{"formula": "monoclinic Na4SiGeSO5", "sg": "Cm, monoclinic", "xc": "GGA-PBE", "formation energy [eV/atom]": -1.8}
{"formula": "monoclinic Y2TaNbO8", "sg": "P2, monoclinic", "xc": "GGA-PBEsol", "remark": "doubtful: it includes the strain energy of another functional's geometry", "formation energy [eV/atom]": -3.3}